DFT results

We ran DFT (PBE) on SnZnGe2N4 [Cm] (remark: doubtful: the gap is so narrow that the bands may be inverted) and found that its mean electron effective mass is 0.45 m_e.
When C15 Ni2La ((111) biaxial strain, ε = +1%) is calculated with MACE-MPA-0 (machine-learned potential) (remark: without LO-TO splitting), the highest zone-center phonon frequency is 191 cm-1.